First-principles data

formula & symmetry & system & theory & remark & base-10 logarithm of the number of vacancies per host atom needed to bind half of the argon atoms at 100 °C & base-10 logarithm of the number of vacancies per host atom needed to bind half of the argon atoms at 400 °C & base-10 logarithm of the number of vacancies per host atom needed to bind half of the argon atoms at 800 °C \\
\hline
TiSi$_{2}$ & Cmcm, No. 63 & one Ar atom captured by the Ti monovacancy & r2SCAN+rVV10 on rescaled r2SCAN geometries & not checked against measurements; the lowest interstitial has a host atom off its site, which may take a high barrier to reach; the small cell strains the interstitial, raising its energy & -57.8 & -32.0 & -20.0 \\